{"formula": "Ta", "sg": "Im-3m", "case": "antimony atoms randomly occupying tantalum lattice sites, c = 12.0/100 per lattice site", "xc": "GGA-PBEsol", "typical Sb–Sb NN distance [Å]": 3.35, "typical separation of Sb from its nearest Ta neighbour [Å]": 2.82, "typical Ta–Ta NN distance [Å]": 2.79}